PW6B95-D3(BJ)//ωB97X-D3(BJ) run on gas-phase protolysis Mo(N(CH3)2)4 + CH3OH → Mo(N(CH3)2)3(CH3O) + HN(CH3)2 (remark: the same calculation in ωB97M-V missed its lab check on transition metals' reaction enthalpies) finished: ΔHr(T = 298 K) = -16.5 kJ mol⁻¹
r²SCAN run on am-InGaZnO₄, In atom (neighbours O at 2.10, 2.12, 2.15, 2.23, 2.30 and 2.32 Å; nearest metal In at 2.96 Å; 5.15 Å from the defect) at an O vacancy (charge +1; the missing O was bonded to 1 In, 1 Ga and 2 Zn; nearest metals Ga at 1.9 Å, Zn at 2.2 Å, Zn at 2.3 Å, In at 2.4 Å and Zn at 3.3 Å) (remark: not checked against measurements; a learned potential made the glass; it may ionize in a larger cell; this method's Ga and In couplings were 30 to 70% too small in two measured radicals; the isotropic part lacks core polarization; this form is never the stable one in HSE06) finished: Fermi contact term for ¹¹⁵In = 126 MHz, principal value of A(¹¹⁵In) with the smallest magnitude = 124 MHz, ¹¹⁵In hyperfine coupling tensor principal component (intermediate in magnitude) = 124 MHz, ¹¹⁵In A-tensor principal value (largest by absolute value) = 131 MHz